AlLuO<sub>3</sub> perovskite was studied in r2SCAN meta-GGA, where its elastic constant (C44) equals 143 GPa, its elastic constant (C55) equals 109 GPa and its elastic constant (C66) equals 175 GPa.
C<sub>2</sub>HAg<sub>2</sub>ClN<sub>2</sub>S<sub>2</sub> [P2<sub>1</sub>/c] was studied in r²SCAN+rVV10, where its elastic constant (C46) equals 0.9 GPa.
Within r2SCAN meta-GGA, Pd<sub>3</sub>ZrSi<sub>3</sub> [Cmcm] is found to have an elastic constant (C44) of 58.6 GPa, an elastic constant (C55) of 85.2 GPa and an elastic constant (C66) of 86.5 GPa.
C24H16Cd2N14O6 [P-1] was studied in r²SCAN+rVV10, where its elastic constant (C45) equals -2.1 GPa, its elastic constant (C46) equals 1.8 GPa and its elastic constant (C56) equals -0.9 GPa.
Within r2SCAN meta-GGA, TaW5 [C2/m] is found to have an elastic constant (C44) of 133 GPa, an elastic constant (C55) of 141 GPa, an elastic constant (C66) of 132 GPa, an elastic constant (C15) of 12.6 GPa, an elastic constant (C25) of 0.3 GPa and an elastic constant (C35) of -13.0 GPa.
Within r²SCAN+rVV10, BiBa<sub>4</sub>AsO [I4mm] is found to have an elastic constant (C11) of 65.6 GPa, an elastic constant (C12) of 27.0 GPa, an elastic constant (C13) of 22.0 GPa, an elastic constant (C33) of 63.7 GPa, an elastic constant (C44) of 17.3 GPa and an elastic constant (C66) of 24.8 GPa.
Within r2SCAN meta-GGA, Sn<sub>2</sub>Fe [C2/m] is found to have an elastic constant (C44) of 27.3 GPa, an elastic constant (C55) of 25.3 GPa, an elastic constant (C66) of 16.5 GPa, an elastic constant (C15) of -1.6 GPa, an elastic constant (C25) of 1.6 GPa and an elastic constant (C35) of -8.8 GPa.
Within r²SCAN+U, Tl<sub>4</sub>Ni<sub>7</sub>P<sub>6</sub>O<sub>24</sub> [Cm] is found to have an elastic constant (C11) of 188 GPa, an elastic constant (C12) of 69.4 GPa, an elastic constant (C13) of 59.0 GPa, an elastic constant (C22) of 171 GPa, an elastic constant (C23) of 61.2 GPa and an elastic constant (C33) of 165 GPa.
Within r2SCAN meta-GGA, Nb<sub>2</sub>Rb<sub>4</sub>Si<sub>8</sub>O<sub>23</sub> [P-1] is found to have an elastic constant (C44) of 32.5 GPa, an elastic constant (C55) of 41.9 GPa, an elastic constant (C66) of 32.4 GPa, an elastic constant (C14) of 11.9 GPa, an elastic constant (C15) of 11.3 GPa and an elastic constant (C16) of -0.6 GPa.
GaAuAg<sub>4</sub> [Amm2] was studied in r2SCAN meta-GGA, where its elastic constant (C44) equals 21.5 GPa, its elastic constant (C55) equals 14.3 GPa and its elastic constant (C66) equals 25.5 GPa.
Within r²SCAN+rVV10, MgGeF<sub>4</sub> [C2] is found to have an elastic constant (C44) of 27.3 GPa, an elastic constant (C55) of 16.7 GPa, an elastic constant (C66) of 6.9 GPa, an elastic constant (C15) of 2.4 GPa, an elastic constant (C25) of -7.3 GPa and an elastic constant (C35) of -0.5 GPa.
Within r2SCAN meta-GGA, Cu2FeGeS4 [I-42m] is found to have an elastic constant (C11) of 110 GPa, an elastic constant (C12) of 74.7 GPa, an elastic constant (C13) of 66.0 GPa, an elastic constant (C33) of 109 GPa, an elastic constant (C44) of 46.6 GPa and an elastic constant (C66) of 53.2 GPa.